We ran DD-RSH-CAM on interstitial Si in wurtzite AlN [P63mc] and found that its d_min(Si–N), q = +2 is 1.77 angstrom, its d_min(Si–N), q = 0 is 1.66 angstrom, its d_min(Si–N), q = -1 is 1.71 angstrom and its d_min(Si–N), q = -2 is 1.79 angstrom.

When SnO₂ (space group P42/mnm) with 3.12% of the Sn atoms replaced by Ti (8.6×10²⁰ cm⁻³) (periodic dopants in charge state q = 0, undoped lattice parameters from r2SCAN, w/o SOC) is calculated with LAK on r²SCAN geometries (remark: not checked against measurements), the mean energy of the second-lowest Ti d level in the conduction band (above the valence band edge) is 3.63 eV, the bottom of the second-lowest Ti d level in the conduction band (above the valence band edge) is 3.57 eV, the top of the second-lowest Ti d level in the conduction band (above the valence band edge) is 3.68 eV, the filling of the second-lowest Ti d level in the conduction band is 0.0 % and the share on Ti of the second-lowest Ti d level in the conduction band is 83 %.